DFT results

BeTe (space group F-43m), +0.75% biaxial strain in the (001) plane by PET-OMAD-S (machine-learned potential) -> strain energy 0.782 meV/atom, average in-plane stress (tensile positive) 0.743 GPa
InP, biaxial ε_∥ = -0.5%, (001) plane by LDA -> strain energy 0.372 meV/atom, average in-plane stress (tensile positive) -0.478 GPa